Simulation summary

GaBr2(CO) + Br⁻ channel of DEA to gaseous GaBr3(CO)
functional: r2SCAN-D4//ωB97X-D3(BJ)
remark: not checked against measurements
thermochemical threshold energy at 0 K: 0.29 eV

the gas-phase dissociative ionization e⁻ + SiF2 → SiF⁺ + F + 2 e⁻
functional: PBE0-D3(BJ)//ωB97X-D3(BJ)
remark: not checked against measurements
thermochemical threshold energy at 0 K: 13.92 eV

gas-phase dissociative electron attachment e⁻ + GeCl4(PMe3) → GeCl4⁻ + PMe3
functional: PBE0-D3(BJ)//ωB97X-D3(BJ)
remark: not checked against measurements
thermochemical threshold energy at 0 K: -1.45 eV

gas-phase dissociative electron attachment e⁻ + ZrF4(PMe3) → ZrF3(PMe3) + F⁻
functional: PBE0-D3(BJ)//ωB97X-D3(BJ)
remark: not checked against measurements
thermochemical threshold energy at 0 K: 3.28 eV

gas-phase dissociative ionization e⁻ + RuCpMe(CO)2 → RuMe(CO)2⁺ + Cp + 2 e⁻
functional: PBE0-D3(BJ)//ωB97X-D3(BJ)
remark: not checked against measurements
thermochemical threshold energy at 0 K: 11.30 eV

Cl⁻ formation from gaseous CClI by electron-induced ion-pair dissociation, leaving CI⁺
functional: CCSD(T)//ωB97X-D3(BJ)
remark: not checked against measurements
thermochemical threshold energy at 0 K: 8.19 eV

the gas-phase dissociative ionization e⁻ + GaEtCl2 → GaEtCl⁺ + Cl + 2 e⁻
functional: PBE0-D3(BJ)//ωB97X-D3(BJ)
remark: not checked against measurements
thermochemical threshold energy at 0 K: 11.17 eV

gas-phase dissociative ionization e⁻ + RhCp(C2Me2)(CO) → RhCp(C2Me2) + CO⁺ + 2 e⁻, C2Me2: 2-butyne
functional: r2SCAN-D4//ωB97X-D3(BJ)
remark: not checked against measurements
thermochemical threshold energy at 0 K: 15.34 eV

gas-phase dissociative electron attachment e⁻ + AsH2(NHtBu) → AsH(NHtBu)⁻ + H
functional: r2SCAN-D4//ωB97X-D3(BJ)
remark: not checked against measurements
thermochemical threshold energy at 0 K: 1.93 eV

gas-phase ion-pair formation e⁻ + GeHMeCl → GeHMe⁺ + Cl⁻ + e⁻
functional: ωB97M-V//ωB97X-D3(BJ)
remark: not checked against measurements
thermochemical threshold energy at 0 K: 7.82 eV

gas-phase dissociative ionization e⁻ + Sn(iPr)(NMe2)3 → Sn(iPr)(NMe2)2 + NMe2⁺ + 2 e⁻
functional: PBE0-D3(BJ)//ωB97X-D3(BJ)
remark: not checked against measurements; a ground state's spin is unsure; the ion is taken intact, though it has a lower isomer
thermochemical threshold energy at 0 K: 11.01 eV

gas-phase dissociative electron attachment e⁻ + MoMe2 → MoMe⁻ + CH3
functional: ωB97M-V//ωB97X-D3(BJ)
remark: not checked against measurements
thermochemical threshold energy at 0 K: 1.77 eV

dissociative electron attachment to gas-phase TaCl2(NH2) yielding TaCl(NH2)⁻ + Cl
functional: ωB97M-V//ωB97X-D3(BJ)
remark: not checked against measurements; a ground state's spin is unsure; spin-contaminated
thermochemical threshold energy at 0 K: 4.02 eV

gas-phase ion-pair formation e⁻ + GaH2Et → GaHEt⁺ + H⁻ + e⁻
functional: ωB97M-V//ωB97X-D3(BJ)
remark: not checked against measurements
thermochemical threshold energy at 0 K: 8.93 eV

gas-phase dissociative electron attachment e⁻ + c-C5HF7 → C5F7 (SMILES FC1=[C]C(F)(F)C(F)(F)C1(F)F) + H⁻, parent molecule: 1,3,3,4,4,5,5-heptafluorocyclopentene
functional: PBE0-D3(BJ)//ωB97X-D3(BJ)
remark: not checked against measurements
thermochemical threshold energy at 0 K: 4.36 eV

dissociative ionization of gaseous W(PH3) to W + PH3⁺ + 2 e⁻ by electron impact
functional: PBE0-D3(BJ)//ωB97X-D3(BJ)
remark: not checked against measurements; includes a large, rough spin-orbit shift; a ground state's spin is unsure; the neutral has a lower form
thermochemical threshold energy at 0 K: 10.40 eV

gas-phase dissociative ionization e⁻ + BCl2(OEt) → BCl2⁺ + OEt + 2 e⁻
functional: CCSD(T)//ωB97X-D3(BJ)
remark: not checked against measurements; a structure keeps a stray imaginary mode
thermochemical threshold energy at 0 K: 13.21 eV

gas-phase ion-pair formation e⁻ + BMe(NH3) → B(NH3)⁺ + CH3⁻ + e⁻
functional: CCSD(T)//ωB97X-D3(BJ)
remark: not checked against measurements
thermochemical threshold energy at 0 K: 9.42 eV

ionizing electron collision that splits a free BaO molecule to give O + Ba⁺ + 2e
functional: PBE0-D3(BJ)//ωB97X-D3(BJ)
remark: not checked against measurements
thermochemical threshold energy at 0 K: 10.83 eV

gas-phase ion-pair formation e⁻ + SiF(NMe2) → SiF⁺ + NMe2⁻ + e⁻
functional: PBE0-D3(BJ)//ωB97X-D3(BJ)
remark: not checked against measurements
thermochemical threshold energy at 0 K: 11.16 eV

gas-phase dissociative electron attachment e⁻ + SiCl3(Me-amd) → SiCl3 + Me-amd⁻, Me-amd: N,N'-dimethylacetamidinato
functional: B2GP-PLYP-D3(BJ)//ωB97X-D3(BJ)
remark: not checked against measurements
thermochemical threshold energy at 0 K: 2.68 eV

appearance of I⁺ from gaseous CClBrI under electron impact (co-products: CClBr + 2 e⁻)
functional: r2SCAN-D4//ωB97X-D3(BJ)
remark: not checked against measurements
thermochemical threshold energy at 0 K: 12.22 eV

gas-phase ion-pair formation e⁻ + Ru(EtCp)2 → Ru(EtCp)⁺ + EtCp⁻ + e⁻
functional: r2SCAN-D4//ωB97X-D3(BJ)
remark: not checked against measurements
thermochemical threshold energy at 0 K: 9.75 eV

electron-impact cracking of Al(OH)2 gas to Al(OH)⁺ + OH + 2e⁻
functional: B2GP-PLYP-D3(BJ)//ωB97X-D3(BJ)
remark: not checked against measurements
thermochemical threshold energy at 0 K: 12.25 eV